DFT results

HSE06 on r2SCAN geometries predicts that a Ga atom (bonded to 4 O; 3.35 Å from the defect) at interstitial H (charge -1; as a hydroxyl; nearest metals Ga at 2.6 Å, Zn at 2.6 Å, Ga at 2.7 Å, Zn at 2.7 Å and In at 3.0 Å) in non-crystalline InGaZnO$_{4}$ formed by cooling at 270 kelvin per picosecond (remark: such values missed their lab check; a learned potential made the glass; it may ionize in a larger cell; metals trap two of the electrons, and in HSE06 such forms are almost never as stable as charge +1; includes a lasting rearrangement of the glass) has a quadrupole coupling C_Q of ⁷¹Ga of 13.7 MHz.
DFT (r2SCAN) predicts that a Ga atom (bonded to 4 O; to 5 O without the defect; 2.36 Å from the defect) at an O vacancy (charge +2; the missing O was bonded to 1 In and 2 Ga; nearest metals Ga at 2.2 Å, In at 2.3 Å, Ga at 2.4 Å, Ga at 3.4 Å and Zn at 3.5 Å) in a-In–Ga–Zn–O with cation ratio In:Ga:Zn = 2:3:1 (remark: such values missed their lab check; a learned potential made the glass) has a quadrupole coupling C_Q of ⁷¹Ga of 8.4 MHz and a field-gradient asymmetry η of 0.68.
DFT (r2SCAN) gives a Ga atom (bonded to 5 O; 3.54 Å from the defect) at interstitial H (charge -1; as H on metal; nearest metals Zn at 1.6 Å, Zn at 1.7 Å, Zn at 2.4 Å, Zn at 2.8 Å and Ga at 3.5 Å) in amorphous Ga-Zn oxide (Ga:Zn = 2:1) (remark: such values missed their lab check; a learned potential made the glass; usually not the lowest form at this charge; includes a lasting rearrangement of the glass) a quadrupole coupling C_Q of ⁷¹Ga of -16.1 MHz and a field-gradient asymmetry η of 0.64.
LAK on r2SCAN geometries predicts that a Ga atom (bonded to 5 O; 1.92 Å from the defect) at an O vacancy (charge +2; the missing O was bonded to 3 Ga; nearest metals Ga at 1.9 Å, Ga at 2.1 Å, Ga at 2.3 Å, Ga at 3.0 Å and Ga at 3.1 Å) in am-Ga$_{2}$O$_{3}$ (remark: such values missed their lab check; a learned potential made the glass; includes a lasting rearrangement of the glass) has a quadrupole coupling C_Q of ⁷¹Ga of 17.8 MHz.
LAK on r2SCAN geometries gives a Ga atom (bonded to 4 O at 1.82 to 1.85 Å) in a-In–Ga–Zn–O with cation ratio In:Ga:Zn = 1:3:2 (defect-free, quenched sample 3) (remark: such values missed their lab check; a learned potential made the glass) a quadrupole coupling C_Q of ⁷¹Ga of 10.8 MHz.
HSE06 on r2SCAN geometries gives a Ga atom (bonded to 4 O; 3.01 Å from the defect) at interstitial H (charge -1; as H on metal; nearest metals In at 1.9 Å, In at 2.0 Å, Ga at 2.8 Å, Ga at 3.0 Å and In at 3.3 Å) in a-In–Ga–Zn–O with cation ratio In:Ga:Zn = 2:2:1 (remark: such values missed their lab check; a learned potential made the glass; usually not the lowest form at this charge) a quadrupole coupling C_Q of ⁷¹Ga of 14.8 MHz.